Calculated properties

CdAl₂GeN₄ (I4̄2m, No. 121); PET-OMat-S (machine-learned potential); shear modulus (Hill average): 89.70 GPa; Young's modulus (Hill average): 228.0 GPa; elastic constant C11: 253.0 GPa; elastic constant C12: 125.8 GPa; elastic constant C13: 132.2 GPa; elastic constant C33: 210.7 GPa
Cd₃BeS₂Se₂ (R3m, No. 160); DFT-PBEsol; volume: 24 Å³/atom
Li2HgBr2I2 (P1); DFT-r2SCAN; formation energy: -1.2 eV/atom
LaCoGa₅ (P4/mmm, No. 123); DFT-PBEsol; elastic constant C33: 171.4 GPa; elastic constant C44: 52.08 GPa; Poisson's ratio (Hill average): 0.239; longitudinal speed of sound in a polycrystal: 4.777 km/s; transverse speed of sound in a polycrystal: 2.799 km/s; elastic Debye temperature: 352.3 K
ScSbSe₃ (P2₁/m, No. 11); DFT-r2SCAN; transverse speed of sound in a polycrystal: 1.737 km/s; elastic Debye temperature: 188.2 K
MoWV4 (F-43m); MACE-MPA-0 (machine-learned potential); formation energy: 0.0 eV/atom
CaMg5Se6 (C2/m); PBE0; calculated band gap: 3.7 eV
Na₂TlBiI₆ (R3, No. 146); r2SCAN+D4; hole mass (harmonic mean over directions): 0.638 m_e
Cl3F (Cmc21); HSE06+D3; calculated band gap: 4.4 eV
wurtzite CdSe (P6₃mc, No. 186), +2% biaxial strain in the (10-10) plane, other dimensions held; DFT-PBEsol (remark: without LO-TO splitting); highest zone-center phonon frequency: 171 cm-1
MgCd₂ZnS₄ (R3m, No. 160); MACE-MPA-0 (machine-learned potential); shear modulus (Hill average): 18.06 GPa; Young's modulus (Hill average): 48.84 GPa; elastic constant C11: 84.30 GPa; elastic constant C12: 41.21 GPa; elastic constant C13: 36.60 GPa; elastic constant C33: 97.85 GPa
inverse Heusler Mn₂RuSn (F4̄3m, No. 216), on the lattice of Mn2FeSn; DFT-r2SCAN; density of states within about 0.2 eV of the Fermi level: 0.389 states/eV per atom; mean Fermi velocity: 4.312 10⁵ m/s; spin polarisation near the Fermi level: 31.93 %; largest spin moment on one atom: 3.939 μB
Ti₂Ta₂C₃ (C2/m, No. 12); PBEsol+DMFT; largest lasting moment of a d shell in the paramagnet: 0.054 μB; largest instantaneous moment of a d shell: 1.535 μB; mass enhancement of the quasiparticles: 1.067
ordered CdSe₀.₅Te₀.₅ (I4̄2d, No. 122); PET-OMAD-S (machine-learned potential); bulk modulus: 45 GPa
FrTlBr₂ (R3̄m, No. 166); DFT-r2SCAN; volume: 44 Å³/atom
GaInNAs (Pmn21); DFT-HSE06; density of states within about 0.2 eV of the Fermi level: 0.011 states/eV per atom